Calculated properties

Q: What does r2SCAN+rVV10//rev-vdW-DF2 give for the SiBr2CH3/TiSi2(021) adsorption system (C49 phase, Si outermost layer, axes ordered a < c < b) (remark: the same calculation in rev-vdW-DF2 missed its lab check)?
A: The formation energy referenced to gas-phase CH4, SiH4, HBr and H2 is -2.47 eV.